First-principles data

At the HSE06 (relaxed in HSE06) level, an interstitial O2 molecule in amorphous InGaZnO4 of low density (5.53 g/cm³) (at a site beside a void where it rests at charge 0 as a triplet O2 molecule, with O bonded to no metal, and O bonded to no metal) (remark: a learned potential made the glass; not checked against measurements, and a related check on crystals missed; one site in one model; includes a lasting rearrangement of the glass) shows an effective correlation energy U of 0.04 eV.
At the HISS level, a Si dangling bond (backed by three Si, a centre of the Pb family) near the interface of HfO$_{2}$ over a SiO$_{2}$ interfacial layer on Si(110) (0.8 Å deep in Si, interface 1, top SiO$_{2}$/Si(110) interface) (remark: one site in one model; the same calculation in HSE06 failed its lab check) shows an effective correlation energy U (charge 0) of 0.99 eV.